[DFT-r2SCAN] Rh8Ir intermetallic (space group No. 139): bare conduction-electron plasma energy Ep = 8.23 eV, lowest plasmon frequency = 9.08 eV, Q_LSP (−ε′/ε″) at 633 nm = 1.1, percentage of solar radiation absorbed by an opaque slab = 16 %, light transmittance τv of a 10 nm layer = 10 %, width of the hyperbolic frequency range = 0.00 eV
[DFT-r2SCAN] LaNbSn intermetallic (space group No. 129): bare conduction-electron plasma energy Ep = 3.07 eV, minimum unscreened ħω_p over polarizations = 1.57 eV, lowest plasmon frequency = 14.13 eV, percentage of solar radiation absorbed by an opaque slab = 49 %, light transmittance τv of a 10 nm layer = 21 %, width of the hyperbolic frequency range = 0.00 eV
[DFT-r2SCAN] Mg2IrIn intermetallic (space group No. 123): bare conduction-electron plasma energy Ep = 6.49 eV, minimum unscreened ħω_p over polarizations = 5.93 eV, lowest plasmon frequency = 13.06 eV, Q_LSP (−ε′/ε″) at 633 nm = 0.62, percentage of solar radiation absorbed by an opaque slab = 30 %, light transmittance τv of a 10 nm layer = 24 %
[r²SCAN+rVV10] Sr3Pt2Sb4 (strontium platinum antimonide) (space group No. 12): bare conduction-electron plasma energy Ep = 2.55 eV, minimum unscreened ħω_p over polarizations = 2.01 eV, lowest plasmon frequency = 12.91 eV, percentage of solar radiation absorbed by an opaque slab = 52 %, light transmittance τv of a 10 nm layer = 36 %, width of the hyperbolic frequency range = 0.00 eV